Computed values

Q: What does Stillinger-Weber (force field) give for Cd5Zn2S6Se [R3m, #160]?
A: The second-order elastic constant C44 is 36.04 GPa, the isotropic Poisson ratio (VRH) is 0.255, the longitudinal wave velocity of the polycrystalline aggregate is 5.024 km/s, the aggregate shear-wave velocity V_S is 2.880 km/s and the Debye characteristic temperature from elastic data is 331.5 K.

Task: estimate the SevenNet-l3i5 (machine-learned potential) result for InAu2Sb [P4/mmm, #123].
Answer: second-order elastic constant C44 5.11 GPa, isotropic Poisson ratio (VRH) 0.434, longitudinal wave velocity of the polycrystalline aggregate 2.830 km/s, aggregate shear-wave velocity V_S 0.966 km/s and Debye characteristic temperature from elastic data 113.3 K

Q: What does DFT (PBEsol) give for Mg3PN3 [P63/mmc, #194]?
A: The second-order elastic constant C44 is 82.46 GPa, the isotropic Poisson ratio (VRH) is 0.302, the longitudinal wave velocity of the polycrystalline aggregate is 7.805 km/s, the aggregate shear-wave velocity V_S is 4.156 km/s and the Debye characteristic temperature from elastic data is 587.7 K.

Q: What does MACE-MPA-0 (machine-learned potential) give for Sc4NiPd2Zn [R-3m, #166]?
A: The second-order elastic constant C44 is 33.19 GPa, the isotropic Poisson ratio (VRH) is 0.324, the longitudinal wave velocity of the polycrystalline aggregate is 4.749 km/s, the aggregate shear-wave velocity V_S is 2.421 km/s and the Debye characteristic temperature from elastic data is 309.6 K.